Computed values

- Al4TiGeO10 (Amm2), neutral Ti-on-Al antisite (site 2 of 2), 48-atom cell: HSE06 average outward breathing displacement of the defect's nearest neighbours 0.097 angstrom, maximum host-atom displacement 0.136 angstrom
- TiNi3Si4 (Pm), neutral Si vacancy (site 3 of 4), 32-atom cell: r2SCAN average outward breathing displacement of the defect's nearest neighbours 0.078 angstrom, maximum host-atom displacement 0.397 angstrom
- Ir<sub>3</sub>Si<sub>7</sub> (Im-3m), neutral Si vacancy (next to 3 Ir and 1 Si), 40-site supercell: r2SCAN average outward breathing displacement of the defect's nearest neighbours 0.189 angstrom, maximum host-atom displacement 0.415 angstrom
- ordered SrCu<sub>2</sub>Sn<sub>0.5</sub>Ge<sub>1.5</sub> (P-4m2), neutral Cu vacancy (site 2 of 3), 30-site supercell: r2SCAN average outward breathing displacement of the defect's nearest neighbours 0.041 angstrom, maximum host-atom displacement 0.134 angstrom
- MnHf<sub>5</sub>Sb<sub>2</sub> (C2/c), neutral Mn-on-Sb antisite, 32-site supercell: PBEsol average outward breathing displacement of the defect's nearest neighbours -0.156 angstrom, maximum host-atom displacement 0.359 angstrom
- In<sub>2</sub>AuPd<sub>9</sub> (P4/mmm), neutral In vacancy, 24-site supercell: r2SCAN average outward breathing displacement of the defect's nearest neighbours -0.041 angstrom, maximum host-atom displacement 0.066 angstrom
- SnIn<sub>4</sub>Zn<sub>3</sub>Ba<sub>2</sub> (P-4m2), neutral Zn vacancy (5-fold site), 30-site supercell: r2SCAN average outward breathing displacement of the defect's nearest neighbours -0.439 angstrom, maximum host-atom displacement 2.399 angstrom
- yttrium tantalate (YTaO<sub>4</sub>) (Pmn2<sub>1</sub>), neutral O vacancy (3-fold site), 24-site supercell: HSE06 average outward breathing displacement of the defect's nearest neighbours 0.032 angstrom, maximum host-atom displacement 0.112 angstrom
- NbBe<sub>12</sub> (I4/mmm), neutral Be vacancy (14-fold site), 52-site supercell: r2SCAN average outward breathing displacement of the defect's nearest neighbours 0.016 angstrom, maximum host-atom displacement 0.080 angstrom
- La5Pd2Au (I4/mcm), neutral Pd vacancy, 32-atom cell: r2SCAN average outward breathing displacement of the defect's nearest neighbours 0.031 angstrom, maximum host-atom displacement 0.431 angstrom
- SnCoTi (P6<sub>3</sub>/mmc), neutral Ti-on-Co antisite, 36-site supercell: r2SCAN average outward breathing displacement of the defect's nearest neighbours 0.066 angstrom, maximum host-atom displacement 0.252 angstrom
- Ni<sub>5</sub>Pt<sub>3</sub>GeSi<sub>3</sub> (Pm), neutral Pt vacancy (10-fold site), 24-site supercell: r2SCAN (remark: doubtful: a label or description may not fit the structure that was computed) average outward breathing displacement of the defect's nearest neighbours -0.134 angstrom